First-principles data

Formula & Symmetry & Theory & Result \\
\hline
orthorhombic BaGeO$_3$ & P2$_1$2$_1$2$_1$, no. 19 & HSE & theoretical minimum vertical gap between the valence and conduction bands 5.58 eV \\
TmRu3B2 & P6/mmm & r²SCAN & direction-averaged CLTE at 300 K (full QHA with r2SCAN) 10.3 10⁻⁶/K \\